Relaxed structures from a DFT study of these cases:
- N on O's site with added F near the interface of amorphous HfO2 on amorphous In2O3
- N on O's site near the interface of amorphous HfO2 on amorphous In2O3

They can include metastable forms and reference structures, such as a clean host or a free molecule. Learned potentials proposed many of the starting structures, and made any amorphous part.

A periodic cell (FHf40In52NO157, charge +6), relaxed in r2SCAN:
251
Lattice="11 0 0 0 11 0 0 0 26.2338" pbc="T T T"
O 10.925 9.499 0.037
Hf 7.742 8.21 0.205
O 5.9 9.504 0.242
Hf 5.586 5.49 0.312
O 9.557 7.185 0.29
O 0.034 4.573 0.366
In 1.893 5.662 0.478
In 9.827 0.223 0.611
O 1.123 0.804 0.591
O 3.932 6.503 0.608
O 7.746 0.923 0.738
O 2.731 3.679 1.012
O 2.796 9.57 1.216
In 5.775 0.358 1.38
In 0.775 2.876 1.353
In 4.468 8.337 1.496
O 3.811 1.264 1.589
O 8.69 9.401 1.671
O 6.554 7.327 1.756
O 9.934 1.985 1.858
In 10.688 8.336 1.906
In 7.948 2.856 2.007
O 5.583 4.636 2.105
O 1.381 7.033 2.139
In 2.176 0.134 2.482
O 6.12 2.02 2.672
In 4.203 3.077 2.676
O 0.873 4.726 2.89
O 0.253 10.14 3.076
O 8.157 4.654 3.203
O 5.622 10.111 3.174
O 1.383 1.962 3.265
In 7.486 9.084 3.316
In 6.373 6.001 3.483
O 4.307 7.459 3.491
In 10.069 5.402 3.653
O 9.867 7.492 3.729
In 2.427 6.434 3.831
In 10.326 1.403 3.871
O 8.295 1.913 4.044
O 3.453 4.525 4.141
In 6.321 0.879 4.543
O 2.7 10.515 4.513
O 4.271 2.013 4.599
In 1.57 3.584 4.638
O 7.039 7.591 4.644
O 10.411 3.436 4.76
In 4.266 9.033 4.932
O 7.876 10.35 4.938
In 0.815 9.562 5.046
In 8.151 3.633 5.295
O 2.278 8.013 5.341
O 6.311 5.057 5.451
O 1.216 5.575 5.527
O 10.793 0.461 5.654
O 9.139 5.491 5.725
In 8.876 7.548 5.7
In 4.74 3.697 5.799
In 3.226 0.879 6.093
O 6.618 2.39 6.05
O 5.122 10.702 6.111
O 1.858 2.582 6.431
O 10.34 8.874 6.471
In 9.04 10.659 6.578
In 10.744 4.789 6.92
O 4.619 8.058 6.898
In 5.906 6.417 7.036
In 2.49 6.677 7.024
O 4.088 5.224 7.211
O 7.496 7.94 7.329
In 0.4 1.536 7.529
O 4.211 2.357 7.464
O 9.79 2.972 7.469
O 1.937 10.882 7.556
In 5.889 9.506 7.836
In 6.059 1.533 7.9
O 7.497 10.998 8.015
O 1.494 4.978 8.161
O 10.055 6.26 8.268
O 10.157 0.032 8.365
In 2.957 3.623 8.525
In 0.366 9.25 8.516
O 1.629 7.638 8.64
O 6.928 3.188 8.742
O 4.816 0.102 9.015
In 8.424 7.122 9.055
O 6.432 6.236 9.154
O 1.554 2.171 9.411
In 8.869 3.189 9.372
In 2.662 0.34 9.513
In 0.616 6.018 9.741
O 9.616 8.723 9.758
O 6.703 9.268 9.899
In 8.66 10.611 9.927
O 10.371 4.295 10.132
In 6.024 4.403 10.119
O 3.722 8.794 10.119
O 4.042 4.034 10.272
O 1.144 10.12 10.316
N 4.047 7.69 10.542
O 9.113 1.539 10.677
In 5.326 10.56 11.032
In 6.299 7.558 11.066
In 0.453 2.935 11.187
O 7.643 3.925 11.335
O 8.185 6.754 11.251
O 3.179 7.116 11.253
O 3.477 0.407 11.445
O 1.605 4.777 11.475
O 0.457 7.185 11.474
In 1.713 8.899 11.826
F 5.579 5.741 11.874
In 9.632 8.158 11.92
In 3.527 5.016 12.126
O 8.694 10.041 12.123
In 7.868 2.099 12.343
O 6.434 0.632 12.364
O 5.557 8.881 12.503
O 1.147 1.835 12.789
In 3.288 1.85 12.868
O 10.138 3.946 12.962
In 8.293 5.166 12.987
O 4.491 3.473 13.125
In 0.388 5.644 13.056
O 0.149 9.107 13.317
O 2.995 9.066 13.43
O 9.595 6.81 13.577
In 7.04 9.915 13.602
In 10.087 10.806 13.668
O 9.271 1.647 13.909
O 7.181 3.223 14.057
O 3.954 6.034 14.052
O 1.53 4.164 14.266
O 6.908 5.712 14.449
O 3.738 0.917 14.615
Hf 0.167 2.728 14.555
Hf 4.298 8.064 14.615
Hf 5.455 4.197 14.804
O 8.835 9.367 14.792
In 2.218 10.477 14.806
O 0.91 6.584 14.871
O 6.214 8.284 15.015
O 0.494 0.606 15.098
O 6.989 0.332 15.206
Hf 10.476 7.974 15.278
Hf 2.49 5.479 15.593
Hf 8.016 2.22 15.663
O 9.659 3.639 15.672
O 1.202 8.962 15.796
O 3.631 3.818 15.91
O 3.912 9.725 16.049
O 5.95 2.63 16.229
Hf 7.14 6.843 16.236
Hf 4.973 0.646 16.256
O 9.196 6.519 16.256
O 3.408 7.224 16.262
O 0.981 2.53 16.54
O 9.278 0.861 16.595
O 5.713 5.392 16.598
Hf 8.182 10.136 16.664
O 9.964 9.089 17.033
Hf 9.378 4.767 17.335
Hf 0.202 0.902 17.437
O 1.862 5.08 17.434
O 7.266 8.461 17.429
Hf 2.398 8.605 17.404
O 8.037 3.246 17.522
O 3.654 1.154 17.624
O 6.343 10.913 17.558
Hf 2.635 3.137 17.685
Hf 6.263 4.072 18.003
O 1.45 10.395 17.998
O 0.859 7.484 18.128
O 7.635 5.692 18.19
O 4.454 3.456 18.561
O 10.663 4.51 18.782
O 8.559 10.233 18.836
O 1.535 1.732 18.943
O 10.112 1.595 19.038
Hf 10.266 8.649 19.02
Hf 6.563 9.709 19.148
O 3.266 9.072 19.209
Hf 2.966 0.188 19.446
Hf 1.309 5.846 19.388
O 5.87 7.893 19.501
O 3.249 6.263 19.64
O 2.179 3.915 19.672
O 9.068 7.316 19.815
O 4.994 10.779 19.93
O 6.181 4.528 20.069
Hf 0.261 2.985 20.155
Hf 7.193 6.447 20.21
Hf 8.973 0.612 20.437
O 10.591 10.044 20.397
Hf 4.138 3.732 20.541
O 7.252 1.835 20.603
O 0.507 7.556 20.607
Hf 4.082 7.69 20.585
O 3.704 1.757 20.797
O 7.23 10.279 21.053
O 0.342 4.991 21.19
O 2.018 10.775 21.245
O 9.617 2.525 21.343
O 8.496 5.187 21.265
Hf 5.67 0.833 21.551
O 5.538 6.65 21.575
Hf 7.519 3.528 21.823
Hf 0.919 9.173 21.84
Hf 9.93 6.595 21.859
O 1.129 2.526 22.003
O 3.242 4.766 22.02
O 7.864 7.622 21.986
O 5.424 2.913 22.146
O 2.812 8.085 22.095
O 9.313 0.188 22.395
O 10.056 8.574 22.68
O 4.303 10.974 22.747
Hf 2.519 1.111 22.844
Hf 8.081 9.598 22.892
Hf 1.361 4.485 23.028
O 6.544 4.799 23.236
O 0.667 6.506 23.236
Hf 10.272 1.817 23.289
Hf 6.59 6.813 23.416
O 6.824 0.352 23.522
O 8.262 2.825 23.523
Hf 4.514 4.417 23.617
O 6.218 8.846 23.649
O 0.836 0.597 23.77
O 3.044 2.854 23.838
O 9.2 6.324 23.896
O 1.214 9.052 23.89
O 10.8 3.692 24.023
O 4.647 6.438 24.044
Hf 2.707 7.339 24.047
O 2.533 5.263 24.543
Hf 5.078 10.327 24.53
Hf 10.511 7.901 24.715
O 8.638 9.064 24.821
O 3.155 0.426 24.891
O 9.401 1.163 25.032
O 3.593 8.923 24.959
Hf 7.466 1.796 25.083
In 9.397 4.758 25.296
O 5 3.897 25.527
O 6.936 6.589 25.489
O 5.516 1.153 25.579
Hf 1.859 10.059 25.633
O 1.335 7.397 25.654
In 3.587 2.244 25.873
O 7.85 3.641 26.202

A periodic cell (FHf40In52NO157, charge +5, net moment 1 μB), relaxed in r2SCAN:
251
Lattice="11 0 0 0 11 0 0 0 26.2338" pbc="T T T"
O 10.887 9.505 0.009
Hf 5.374 5.516 0.123
Hf 7.741 8.218 0.245
O 9.517 7.22 0.303
O 5.828 9.511 0.298
O 10.883 4.53 0.365
In 9.784 0.237 0.647
O 1.022 0.872 0.581
O 3.753 6.51 0.607
O 7.704 0.957 0.697
In 1.645 5.693 0.766
O 2.677 3.693 0.986
O 2.728 9.737 1.143
In 5.786 0.404 1.425
In 0.685 2.895 1.374
In 4.273 8.381 1.361
O 3.852 1.325 1.612
O 8.661 9.507 1.654
In 7.904 2.954 1.796
O 5.613 4.676 1.925
O 6.652 7.461 1.875
In 10.631 8.427 1.947
O 9.801 1.989 1.986
O 1.342 7.28 2.207
In 2.142 0.205 2.485
In 4.219 3.175 2.629
O 6.248 2.123 2.743
O 0.876 4.737 2.818
O 0.21 10.218 3.134
O 8.212 4.513 3.209
O 1.329 1.993 3.261
In 6.529 5.925 3.341
In 7.438 9.007 3.313
O 5.755 10.302 3.314
O 4.186 7.708 3.366
In 10.105 5.434 3.643
O 9.601 7.465 3.585
In 2.41 6.565 3.803
In 10.34 1.4 3.935
O 3.443 4.646 4.068
O 2.698 10.614 4.52
In 6.235 1.027 4.596
O 4.233 2.115 4.551
In 1.553 3.663 4.563
O 6.797 7.51 4.704
O 8.398 1.417 4.807
O 10.339 3.478 4.824
In 4.274 9.191 4.866
In 0.818 9.62 5.099
O 8.251 9.685 5.093
In 8.188 3.615 5.311
O 6.289 5.004 5.253
O 2.281 8.087 5.35
O 1.144 5.656 5.475
O 10.958 0.517 5.718
O 9.098 5.635 5.692
In 8.846 7.74 5.657
In 4.669 3.794 5.762
In 3.213 0.985 6.1
O 6.536 2.589 6.086
O 5.154 10.864 6.116
O 1.868 2.683 6.372
In 5.84 6.637 6.497
In 9.026 10.977 6.462
O 10.463 8.851 6.59
In 10.694 4.856 6.836
O 4.609 8.273 6.8
In 2.408 6.763 6.997
O 4.084 5.42 7.062
O 7.35 7.804 7.443
O 4.217 2.465 7.465
In 0.437 1.68 7.557
O 9.821 3.106 7.62
O 2.002 10.985 7.625
O 7.505 0.102 7.944
In 6.132 1.715 7.927
In 5.846 9.613 7.903
O 1.47 5.001 8.129
O 10.164 0.176 8.337
In 3.062 3.787 8.537
O 9.717 5.851 8.521
In 0.478 9.47 8.484
O 1.433 7.633 8.606
O 4.9 0.275 9.026
O 6.906 3.264 9.021
In 8.578 7.453 9.016
O 1.645 2.266 9.357
In 8.868 3.743 9.432
In 2.807 0.465 9.554
O 5.058 7.035 9.553
In 0.594 5.98 9.728
N 3.953 7.69 9.843
O 9.767 8.948 9.797
O 3.994 8.975 9.756
O 6.863 9.444 9.902
In 8.678 10.898 9.908
O 4.225 4.171 10.199
O 1.369 10.168 10.357
O 10.428 4.438 10.578
O 9.522 1.768 10.666
In 5.855 3.185 10.886
O 3.332 7.244 10.985
In 0.484 2.74 11.061
O 8.2 6.945 11.089
In 6.322 7.793 11.125
In 5.413 10.806 11.052
O 6.784 1.319 11.344
O 3.713 1.009 11.415
O 7.689 4.064 11.444
O 1.794 4.606 11.538
O 0.547 7.109 11.475
In 1.889 8.763 11.726
In 3.716 5.257 11.936
In 9.764 8.252 11.852
F 5.751 6.023 12.067
O 8.727 10.156 12.171
In 8.383 2.301 12.388
O 5.654 9.236 12.471
O 0.956 1.666 12.803
O 4.653 3.541 12.929
In 8.289 5.364 12.925
In 0.417 5.457 12.924
In 3.052 2.164 13.068
O 10.016 3.911 13.191
O 0.287 9.082 13.219
O 3.093 9.013 13.389
O 9.614 6.884 13.482
In 10.278 10.788 13.607
In 7.231 9.705 13.706
O 3.871 6.043 13.98
O 9.336 1.521 14.057
O 7.144 2.942 14.076
O 1.666 3.881 14.186
O 6.999 5.501 14.519
O 3.745 0.915 14.57
Hf 0.14 2.656 14.631
Hf 4.291 7.987 14.642
Hf 5.54 4.032 14.777
O 0.844 6.313 14.818
O 6.263 8.058 14.848
O 8.991 9.301 14.811
In 2.275 10.397 14.759
O 7.002 0.175 15.171
O 0.565 0.514 15.177
Hf 10.535 7.847 15.266
Hf 2.521 5.358 15.517
Hf 8.019 2.096 15.727
O 1.27 8.819 15.727
O 9.637 3.511 15.773
O 3.676 3.697 15.821
O 3.966 9.643 16.018
Hf 4.981 0.555 16.24
O 9.2 6.42 16.232
O 5.964 2.515 16.262
Hf 7.146 6.718 16.251
O 3.419 7.113 16.258
O 9.3 0.754 16.641
O 0.972 2.475 16.571
O 5.702 5.278 16.574
Hf 8.255 10.02 16.693
O 9.987 8.936 17.05
O 7.167 8.403 17.335
Hf 0.237 0.8 17.442
Hf 9.355 4.687 17.369
O 1.935 4.988 17.389
Hf 2.388 8.486 17.405
O 3.637 1.034 17.588
O 8.02 3.155 17.591
O 6.391 10.895 17.552
Hf 2.65 3.04 17.662
Hf 6.253 3.995 18.01
O 1.442 10.265 18.002
O 0.867 7.368 18.108
O 7.609 5.636 18.184
O 4.466 3.32 18.541
O 10.693 4.419 18.747
O 8.561 10.095 18.834
O 1.557 1.628 18.93
O 10.13 1.484 19.033
Hf 10.283 8.551 19.046
Hf 6.537 9.637 19.12
O 3.273 8.97 19.202
Hf 2.959 0.074 19.446
Hf 1.334 5.744 19.37
O 5.859 7.822 19.511
O 2.192 3.815 19.627
O 3.258 6.195 19.632
O 9.05 7.236 19.807
O 4.986 10.701 19.909
Hf 0.267 2.887 20.137
O 6.151 4.468 20.067
Hf 7.158 6.39 20.25
Hf 8.967 0.522 20.426
O 10.587 9.96 20.411
Hf 4.14 3.612 20.518
O 7.24 1.748 20.579
O 0.509 7.477 20.595
Hf 4.073 7.6 20.633
O 3.686 1.648 20.801
O 7.214 10.196 21.024
O 0.354 4.907 21.138
O 8.495 5.105 21.245
O 2.021 10.656 21.239
O 9.614 2.434 21.307
Hf 5.668 0.738 21.55
O 5.513 6.587 21.634
Hf 7.507 3.449 21.79
O 3.239 4.674 21.941
Hf 9.915 6.521 21.854
Hf 0.916 9.071 21.866
O 1.12 2.416 21.965
O 7.847 7.551 21.973
O 5.421 2.822 22.122
O 2.791 7.954 22.151
O 9.286 0.111 22.381
O 10.037 8.504 22.676
O 4.287 10.873 22.734
Hf 2.525 1.04 22.821
Hf 8.056 9.52 22.881
Hf 1.351 4.422 22.99
O 6.541 4.727 23.213
O 0.56 6.398 23.227
Hf 10.265 1.724 23.266
O 6.792 0.28 23.478
O 8.263 2.732 23.46
Hf 6.647 6.729 23.471
Hf 4.483 4.359 23.555
O 6.196 8.769 23.667
O 0.838 0.493 23.763
O 3.021 2.793 23.786
O 10.785 3.607 23.946
O 9.066 6.284 23.885
O 1.196 8.947 23.921
O 4.707 6.33 24.21
Hf 2.665 7.258 24.154
O 2.557 5.199 24.416
Hf 5.046 10.267 24.55
Hf 10.466 7.853 24.745
O 8.598 9.033 24.804
O 3.147 0.42 24.859
O 9.381 1.101 25.014
Hf 7.43 1.72 25.012
O 3.553 8.881 25.027
In 9.395 4.667 25.184
O 4.958 3.809 25.459
O 5.495 1.093 25.556
O 6.891 6.584 25.572
O 1.239 7.233 25.649
Hf 1.767 10.132 25.582
In 3.531 2.231 25.871
O 7.819 3.587 26.034

A periodic cell (FHf40In52NO157, charge +4), relaxed in r2SCAN:
251
Lattice="11 0 0 0 11 0 0 0 26.2338" pbc="T T T"
O 10.891 9.519 0.015
Hf 5.387 5.526 0.112
Hf 7.745 8.223 0.231
O 9.523 7.235 0.306
O 5.835 9.524 0.301
O 10.888 4.537 0.351
O 1.023 0.889 0.594
O 3.76 6.504 0.61
In 9.791 0.25 0.656
O 7.708 0.967 0.707
In 1.648 5.696 0.749
O 2.674 3.697 0.993
O 2.713 9.748 1.149
In 4.264 8.392 1.326
In 5.79 0.414 1.434
In 0.679 2.915 1.39
O 3.856 1.336 1.623
O 8.655 9.513 1.661
In 7.903 2.957 1.797
O 6.652 7.45 1.848
O 5.632 4.654 1.904
In 10.629 8.441 1.948
O 9.802 1.997 2.001
O 1.317 7.262 2.209
In 2.132 0.222 2.486
In 4.222 3.18 2.642
O 6.258 2.122 2.771
O 0.852 4.725 2.824
O 0.203 10.235 3.147
O 8.249 4.516 3.201
O 1.331 2.008 3.282
In 6.567 5.899 3.3
O 4.165 7.738 3.334
In 7.434 9.004 3.312
O 5.746 10.305 3.316
O 9.597 7.512 3.613
In 10.12 5.475 3.675
In 2.417 6.578 3.798
In 10.343 1.438 3.958
O 3.438 4.652 4.055
O 2.688 10.647 4.535
In 6.257 1.018 4.623
O 4.231 2.116 4.573
In 1.556 3.681 4.582
O 6.815 7.472 4.652
O 8.406 1.439 4.826
In 4.263 9.222 4.822
O 10.338 3.497 4.873
In 0.821 9.648 5.112
O 6.301 4.962 5.209
O 8.068 9.727 5.169
In 8.171 3.624 5.32
O 2.273 8.102 5.344
O 1.119 5.675 5.462
O 10.96 0.563 5.745
O 9.092 5.662 5.696
In 8.818 7.775 5.688
In 4.676 3.77 5.785
In 3.209 0.998 6.139
O 6.535 2.572 6.137
O 5.147 10.897 6.122
O 1.879 2.716 6.408
In 5.845 6.62 6.427
In 9.044 10.961 6.482
O 10.386 8.975 6.554
O 4.659 8.298 6.707
In 10.662 4.887 6.839
O 4.075 5.415 6.967
In 2.431 6.766 6.992
O 7.345 7.797 7.359
O 4.204 2.458 7.54
In 0.421 1.721 7.589
O 1.978 0.007 7.654
O 9.828 3.161 7.676
In 5.924 9.645 7.788
O 7.526 0.152 8.009
In 6.128 1.75 8.011
O 1.425 5.051 8.14
O 10.162 0.206 8.391
O 1.269 7.665 8.442
In 0.439 9.515 8.522
In 2.986 3.779 8.579
O 9.458 5.928 8.598
O 4.858 0.157 9.045
O 6.9 3.362 9.019
N 4.038 7.385 9.014
In 8.251 7.571 9.174
O 5.121 6.773 9.258
O 1.587 2.266 9.393
In 8.891 3.838 9.479
In 2.767 0.475 9.593
In 0.375 6.159 9.581
O 3.866 8.418 9.684
O 9.739 8.907 9.799
O 6.756 9.218 9.762
In 8.682 10.967 9.968
O 4.186 4.281 10.178
O 1.489 10.022 10.401
O 10.546 4.546 10.6
O 9.539 1.839 10.673
In 5.878 3.344 10.894
In 5.411 0.005 11.082
In 5.772 7.836 11.133
O 6.88 1.408 11.21
In 0.445 2.73 11.162
O 7.9 7.226 11.272
O 3.696 1.156 11.373
O 7.798 4.112 11.42
O 0.705 7.034 11.442
In 9.79 8.236 11.832
In 2.043 8.639 11.833
O 1.927 4.187 11.873
F 5.858 5.784 11.854
In 3.694 5.251 12.007
O 3.809 7.346 12.128
O 8.806 10.21 12.113
O 5.669 9.482 12.431
In 8.432 2.381 12.451
O 0.937 1.446 12.84
In 7.992 5.647 12.754
O 4.737 3.502 12.874
In 0.344 5.352 12.851
In 2.994 2.273 13.059
O 10.222 3.607 13.067
O 0.234 8.978 13.233
O 9.659 6.74 13.352
In 10.462 10.855 13.418
O 3.069 9.289 13.498
In 7.276 9.729 13.655
O 9.291 1.4 14.088
O 7.134 2.935 14.078
O 4.071 5.734 14.157
O 1.67 3.734 14.364
Hf 4.22 7.863 14.383
O 6.975 5.5 14.499
O 3.78 1.056 14.606
Hf 0.12 2.556 14.694
O 0.905 6.301 14.69
O 6.17 8.027 14.703
Hf 5.492 4.042 14.779
O 8.932 9.178 14.791
In 2.324 10.534 14.918
O 6.986 0.145 15.177
Hf 10.574 7.858 15.19
O 0.518 0.473 15.254
Hf 2.511 5.296 15.534
Hf 8.001 2.083 15.723
O 9.626 3.519 15.72
O 1.261 8.822 15.715
O 3.691 3.658 15.922
O 3.369 7.138 16.104
O 3.96 9.688 16.098
Hf 4.995 0.543 16.242
O 9.192 6.429 16.176
Hf 7.125 6.741 16.188
O 5.984 2.524 16.291
O 5.718 5.296 16.581
O 9.274 0.756 16.681
O 0.926 2.441 16.679
Hf 8.274 10.004 16.657
O 10.004 8.932 17.025
Hf 9.365 4.705 17.33
O 7.109 8.43 17.267
Hf 2.44 8.491 17.339
O 1.936 4.978 17.409
Hf 0.205 0.762 17.491
O 3.644 1.04 17.62
O 8.048 3.178 17.581
O 6.43 10.942 17.575
Hf 2.661 2.999 17.682
Hf 6.267 3.997 17.993
O 1.469 10.248 17.992
O 0.906 7.365 18.101
O 7.628 5.655 18.166
O 4.482 3.329 18.561
O 10.682 4.434 18.745
O 8.574 10.052 18.833
O 1.541 1.58 18.998
Hf 10.317 8.537 19.016
O 10.102 1.497 19.056
Hf 6.545 9.643 19.093
O 3.283 8.939 19.194
Hf 2.961 0.052 19.439
Hf 1.347 5.738 19.351
O 5.882 7.816 19.502
O 2.189 3.795 19.637
O 3.287 6.151 19.648
O 9.088 7.22 19.803
O 4.989 10.684 19.916
Hf 0.26 2.89 20.134
O 6.185 4.466 20.066
Hf 7.185 6.384 20.218
Hf 8.964 0.507 20.424
O 10.614 9.953 20.387
Hf 4.147 3.622 20.517
O 7.246 1.745 20.587
O 0.534 7.469 20.59
Hf 4.088 7.588 20.615
O 3.703 1.648 20.806
O 7.219 10.199 21.02
O 0.359 4.908 21.143
O 9.611 2.439 21.322
O 8.502 5.113 21.261
O 2.04 10.647 21.258
Hf 5.665 0.742 21.535
O 5.534 6.576 21.625
Hf 7.517 3.451 21.786
Hf 9.932 6.525 21.838
Hf 0.932 9.061 21.85
O 1.117 2.413 21.975
O 3.241 4.676 21.953
O 7.86 7.563 21.962
O 5.429 2.832 22.123
O 2.815 7.949 22.147
O 9.304 0.105 22.378
O 10.052 8.506 22.668
O 4.299 10.885 22.745
Hf 2.53 1.043 22.821
Hf 8.063 9.519 22.872
Hf 1.358 4.426 22.988
O 6.553 4.723 23.231
O 0.58 6.409 23.225
Hf 10.272 1.73 23.264
Hf 6.656 6.729 23.445
O 6.804 0.28 23.487
O 8.269 2.736 23.467
Hf 4.493 4.358 23.554
O 6.206 8.77 23.673
O 0.849 0.508 23.789
O 3.03 2.795 23.792
O 10.79 3.611 23.946
O 9.085 6.293 23.882
O 1.209 8.957 23.913
Hf 2.675 7.26 24.145
O 4.713 6.333 24.205
O 2.557 5.204 24.426
Hf 5.058 10.276 24.55
Hf 10.475 7.857 24.735
O 8.614 9.04 24.797
O 3.159 0.422 24.87
O 9.386 1.104 25.02
Hf 7.438 1.719 25.01
O 3.562 8.882 25.04
In 9.394 4.666 25.172
O 4.957 3.817 25.463
O 5.502 1.102 25.564
O 6.904 6.59 25.554
O 1.248 7.251 25.649
Hf 1.766 10.14 25.573
In 3.53 2.24 25.876
O 7.823 3.592 26.037

A periodic cell (FHf40In52NO157, charge +6), relaxed in HSE06:
251
Lattice="11 0 0 0 11 0 0 0 26.2338" pbc="T T T"
O 10.885 9.502 0.017
Hf 5.349 5.523 0.117
O 10.911 4.496 0.33
O 9.525 7.228 0.326
Hf 7.76 8.215 0.278
O 5.803 9.517 0.327
O 1.005 0.882 0.584
O 3.734 6.511 0.62
In 9.781 0.23 0.654
O 7.705 0.953 0.71
In 1.633 5.67 0.77
O 2.691 3.683 0.989
O 2.681 9.764 1.131
In 4.206 8.41 1.286
In 5.792 0.415 1.436
In 0.689 2.884 1.371
O 3.869 1.337 1.629
O 8.691 9.523 1.677
In 7.938 2.942 1.787
O 5.62 4.712 1.925
O 6.738 7.485 1.908
In 10.667 8.427 1.949
O 9.811 1.966 2.002
O 1.342 7.224 2.219
In 2.143 0.216 2.482
In 4.241 3.208 2.613
O 6.265 2.16 2.726
O 0.851 4.673 2.79
O 0.269 10.18 3.141
O 8.268 4.506 3.193
O 1.336 1.987 3.263
In 6.628 5.932 3.296
O 4.196 7.821 3.307
In 7.464 9.055 3.327
O 5.812 10.363 3.354
O 9.684 7.449 3.594
In 10.16 5.438 3.655
In 2.495 6.616 3.778
In 10.363 1.436 3.949
O 3.439 4.692 4.049
In 1.584 3.672 4.532
O 2.734 10.645 4.53
In 6.249 1.118 4.583
O 4.259 2.2 4.551
O 6.897 7.51 4.663
O 8.412 1.446 4.811
In 4.315 9.263 4.82
O 10.358 3.48 4.854
In 0.866 9.614 5.089
O 8.318 9.681 5.115
O 6.296 5.045 5.196
In 8.197 3.662 5.27
O 2.343 8.079 5.346
O 1.136 5.643 5.453
In 8.927 7.741 5.619
O 10.975 0.502 5.696
O 9.125 5.627 5.708
In 4.684 3.871 5.756
In 3.258 1.031 6.081
O 6.57 2.664 6.09
O 5.208 10.99 6.113
O 1.888 2.674 6.336
In 9.042 0.037 6.426
In 5.893 6.704 6.406
O 10.576 8.771 6.573
O 4.759 8.388 6.706
In 10.724 4.8 6.817
In 2.356 6.71 6.943
O 4.13 5.52 7.022
O 7.415 7.808 7.415
In 0.495 1.651 7.531
O 4.252 2.543 7.462
O 2.05 10.996 7.606
O 9.906 3.067 7.662
In 5.956 9.691 7.801
O 7.561 0.172 7.95
In 6.155 1.77 7.907
O 1.513 4.973 8.124
O 10.223 0.132 8.276
O 9.792 5.796 8.521
In 0.528 9.427 8.451
In 3.086 3.783 8.576
O 1.483 7.588 8.6
In 8.687 7.43 8.919
O 4.929 0.283 8.985
O 6.974 3.29 9.025
O 1.699 2.248 9.367
In 8.926 3.785 9.404
In 2.837 0.45 9.524
O 3.851 8.896 9.536
O 4.957 7.067 9.562
In 0.658 5.939 9.753
O 9.785 8.953 9.785
O 6.815 9.458 9.846
In 8.777 10.869 9.833
N 4.016 7.779 9.964
O 4.228 4.176 10.25
O 1.401 10.145 10.312
O 10.488 4.369 10.561
O 9.548 1.681 10.68
In 5.944 3.33 10.867
O 8.226 6.923 10.922
O 3.283 7.332 10.891
In 0.505 2.688 11.044
In 5.514 10.855 10.99
In 6.458 7.826 11.125
O 3.717 0.823 11.403
O 6.712 1.44 11.407
O 7.761 4.102 11.492
O 1.792 4.752 11.493
O 0.516 7.141 11.461
In 9.69 8.185 11.848
In 1.745 8.838 11.8
In 3.694 5.211 12.021
F 5.647 6.109 11.967
O 8.621 10.056 12.216
In 8.392 2.267 12.345
O 5.632 9.234 12.378
O 1.1 1.754 12.781
In 0.408 5.471 12.93
In 3.177 2.021 13
O 4.639 3.516 12.966
O 10.06 3.872 13.185
In 8.322 5.154 13.191
O 0.162 9.052 13.253
O 3.02 8.998 13.401
O 9.569 6.804 13.46
In 7.114 9.669 13.747
In 10.097 10.685 13.75
O 9.329 1.52 14.015
O 3.844 6.026 14.01
O 7.226 3.089 14.096
O 1.601 3.972 14.21
O 6.87 5.585 14.533
O 3.746 0.861 14.584
Hf 0.177 2.633 14.6
Hf 4.205 7.976 14.683
Hf 5.49 4.046 14.83
O 0.82 6.359 14.812
O 8.884 9.225 14.848
In 2.239 10.391 14.803
O 6.163 8.095 14.891
O 0.528 0.496 15.118
O 6.985 0.186 15.16
Hf 10.493 7.823 15.282
Hf 2.459 5.349 15.542
Hf 8.017 2.097 15.705
O 1.216 8.822 15.75
O 9.661 3.485 15.771
O 3.647 3.705 15.84
O 3.901 9.633 16.048
O 5.948 2.496 16.227
O 9.143 6.382 16.212
Hf 4.96 0.547 16.268
Hf 7.097 6.718 16.299
O 3.359 7.105 16.284
O 0.999 2.425 16.543
O 9.291 0.729 16.603
O 5.672 5.258 16.618
Hf 8.218 10.011 16.726
O 9.937 8.904 17.064
Hf 9.343 4.662 17.364
O 1.875 4.962 17.398
O 7.131 8.396 17.365
Hf 2.34 8.489 17.434
Hf 0.214 0.804 17.454
O 3.619 1.03 17.603
O 7.999 3.144 17.556
O 6.369 10.87 17.555
Hf 2.633 3.031 17.678
Hf 6.247 3.98 18.042
O 1.416 10.274 18.008
O 0.823 7.36 18.124
O 7.597 5.615 18.19
O 4.457 3.304 18.549
O 10.663 4.402 18.756
O 8.532 10.096 18.842
O 1.535 1.628 18.934
O 10.11 1.478 19.03
Hf 10.243 8.534 19.065
Hf 6.509 9.63 19.149
O 3.241 8.976 19.219
Hf 1.304 5.732 19.381
Hf 2.935 0.071 19.47
O 5.833 7.817 19.535
O 2.18 3.809 19.631
O 3.216 6.215 19.622
O 9.002 7.238 19.828
O 4.968 10.697 19.924
O 6.131 4.463 20.077
Hf 0.251 2.88 20.15
Hf 7.133 6.388 20.288
Hf 8.955 0.514 20.442
O 10.566 9.949 20.413
Hf 4.124 3.592 20.527
O 7.228 1.745 20.595
O 0.466 7.464 20.604
Hf 4.045 7.592 20.645
O 3.668 1.634 20.817
O 7.202 10.195 21.038
O 0.341 4.889 21.14
O 9.612 2.403 21.314
O 8.475 5.095 21.256
O 1.997 10.651 21.257
Hf 5.663 0.729 21.566
O 5.489 6.594 21.654
Hf 7.484 3.445 21.811
O 3.233 4.667 21.934
Hf 9.895 6.51 21.878
Hf 0.892 9.058 21.874
O 1.112 2.407 21.974
O 7.829 7.534 22.005
O 5.406 2.816 22.125
O 2.761 7.95 22.156
O 9.28 0.094 22.392
O 10.022 8.487 22.687
O 4.279 10.872 22.747
Hf 2.524 1.043 22.828
Hf 8.046 9.512 22.904
Hf 1.344 4.413 22.987
O 6.523 4.729 23.215
O 0.553 6.389 23.221
Hf 10.257 1.709 23.275
O 6.779 0.272 23.488
O 8.254 2.712 23.463
Hf 6.624 6.732 23.502
Hf 4.463 4.36 23.559
O 6.186 8.771 23.683
O 0.843 0.493 23.786
O 3.014 2.796 23.792
O 10.771 3.596 23.927
O 9.072 6.267 23.913
O 1.175 8.939 23.931
O 4.696 6.326 24.236
Hf 2.639 7.259 24.164
O 2.559 5.2 24.393
Hf 5.037 10.27 24.562
Hf 10.457 7.843 24.759
O 8.594 9.017 24.812
O 3.155 0.435 24.867
O 9.376 1.085 25.022
Hf 7.433 1.71 25.024
O 3.529 8.888 25.042
In 9.411 4.642 25.18
O 4.959 3.808 25.458
O 5.502 1.088 25.57
O 6.873 6.597 25.598
Hf 1.735 10.171 25.564
O 1.222 7.199 25.651
In 3.549 2.232 25.878
O 7.852 3.568 26.039
